1. monoclinic TiNb2Mo5 (Cm): MACE-MPA-0 (machine-learned potential) formation enthalpy -0.10 eV per atom
2. rhombohedral HfSnNO (R3m): GGA-PBEsol formation enthalpy -1.65 eV per atom
3. orthorhombic Sr2BiNbO6 (Pmm2): revTPSS (remark: doubtful: it includes the strain energy of another functional's geometry) formation enthalpy -2.30 eV per atom
4. LiNiMo2O8 (C2/c): PBE+U formation enthalpy -1.85 eV per atom
5. NiAl (Pnma): PET-OMat-S (machine-learned potential) formation enthalpy -0.56 eV per atom; vs experimental value: NiAl (B2, Pm-3m): formation enthalpy -120 kJ/mol, or -0.61 eV/atom
6. rhombohedral LiBiO2 (R-3m): WC formation enthalpy -1.40 eV per atom
7. MoNb2N3 (P4/mmm): PET-OMat-S (machine-learned potential) formation enthalpy -0.65 eV per atom
8. tetragonal ScInN2 (P4/mmm): GGA-PBEsol formation enthalpy -0.92 eV per atom
9. defect chalcopyrite cadmium gallium sulfide: PET-OMAD-S (machine-learned potential) formation enthalpy -0.71 eV per atom
10. tetragonal Tl2CrMnCl6 (P4/mmm): RPBE (remark: doubtful: it includes the strain energy of another functional's geometry) formation enthalpy -1.02 eV per atom
11. trigonal FeCo3 (P-3m1), P-3m1 atomic arrangement with 25% mixed pairs: GGA-PBE formation enthalpy 0.04 eV per atom
12. monoclinic Ti2V2Si3Ge (Pm): GGA-PBE formation enthalpy -0.51 eV per atom
13. beta-Ni3Sb (Fm-3m): GGA-PBE formation enthalpy -0.09 eV per atom; vs experimental value: Ni3Sb (δ, Pmmn): formation enthalpy -75.3 kJ/mol
14. tetragonal Pd2GeSi (P4/mmm): GGA-PBE formation enthalpy -0.24 eV per atom
15. monoclinic Co3Ni2Si10 (C2/m): PET-OMat-S (machine-learned potential) formation enthalpy -0.44 eV per atom
16. cubic Ca3PF3 (Pm-3m): GGA-PBE formation enthalpy -2.67 eV per atom
17. Ag4CuNiSn2 (Pm): GGA-PBE formation enthalpy 0.04 eV per atom
18. Pd6Ge2Si (P-62c): GGA-PBEsol (remark: doubtful: it includes the strain energy of another functional's geometry) formation enthalpy -0.59 eV per atom
19. rhombohedral In3AlSb2As2 (R3m): GGA-PBE formation enthalpy -0.17 eV per atom
20. V12Co8In3C6 (Fm-3m): GGA-PBE formation enthalpy -0.06 eV per atom
21. tetragonal potassium hexafluorobismuthate(V) (KBiF6) (P4_2/mcm): SevenNet-l3i5 (machine-learned potential) formation enthalpy -2.25 eV per atom
22. ZrRuNiSi2 (I-4m2): MACE-MPA-0 (machine-learned potential) formation enthalpy -0.79 eV per atom
23. tetragonal Ca2ZrTiO6 (P4/mmm): GGA-PBEsol formation enthalpy -3.16 eV per atom
24. tetragonal TlLaTa2O7 (P4/mmm): GGA-PBE (remark: doubtful: it includes the strain energy of another functional's geometry) formation enthalpy -2.82 eV per atom